Task: estimate the PBEsol + Boltzmann transport with a constant relaxation time result for Heusler Ni2HfAl (r2SCAN lattice parameters and atomic positions) (remark: the same calculation in r2SCAN missed its lab check on Hall coefficients for a constant mean free path; the mean Hall coefficient's sign depends on the scattering that is assumed).
Answer: low-field ordinary Hall constant at 295 K (positive if hole-like) 0.167 ×10⁻¹⁰ m³/C

Q: What does r2SCAN + Boltzmann transport with a constant mean free path give for Nb4NiSi (P4/mcc) (r2SCAN structure) (remark: this method missed its lab check; so anisotropic that a polycrystal's value can lie far from the mean)?
A: The ordinary Hall effect (OHE) coefficient in a weak a-axis magnetic field at 295 K (negative for electrons) is 2.23 ×10⁻¹⁰ m³/C, the low-field ordinary Hall coeff. (295 K, B ∥ c, n-type negative) is 5.80 ×10⁻¹⁰ m³/C and the ordinary Hall effect (OHE) coefficient averaged over orientations at 295 K (weak field, negative for electrons) is 3.42 ×10⁻¹⁰ m³/C.

Q: What does LAK + Boltzmann transport with a constant relaxation time give for HfB12 (Fm-3m) (r2SCAN structure) (remark: the same calculation in r2SCAN missed its lab check on Hall coefficients for a constant mean free path)?
A: The low-field ordinary Hall constant at 295 K (positive if hole-like) is -2.42 ×10⁻¹⁰ m³/C.

Task: estimate the LAK + Boltzmann transport with a constant relaxation time result for the Nb-Pt compound NbPt3 (Pmmn) (r2SCAN-relaxed structure, a < c < b) (remark: the same calculation in r2SCAN missed its lab check on Hall coefficients for a constant mean free path; so anisotropic that a polycrystal's value can lie far from the mean).
Answer: ordinary Hall effect (OHE) coefficient in a weak a-axis magnetic field at 295 K (negative for electrons) 8.00 ×10⁻¹⁰ m³/C, weak-field ordinary Hall coefficient at 295 K with the magnetic field along the b axis 5.78 ×10⁻¹⁰ m³/C, low-field ordinary Hall coeff. (295 K, B ∥ c, n-type negative) 3.27 ×10⁻¹⁰ m³/C and ordinary Hall effect (OHE) coefficient averaged over orientations at 295 K (weak field, negative for electrons) 5.68 ×10⁻¹⁰ m³/C